Stillinger-Weber (force field) predicts that ordered Zn₀.₅Cd₀.₅S (P4̄m2, no. 115) has an energy of mixing ΔE_mix (reference states: ZnS and CdS, both in space group F4̄3m) of 18.29 meV atom⁻¹.